DFT results

a free-standing (011) film of 4 cation layers cut from monoclinic (P21/c) HfO2, bare / one-shot HSE06 on r2SCAN+rVV10 orbitals and geometries (remark: not checked against measurements; the k-mesh can miss a band edge) / ionisation energy (mean of both faces): 7.22 eV / electron affinity (mean of both faces): 1.64 eV / theoretical band gap (counting any surface states): 5.58 eV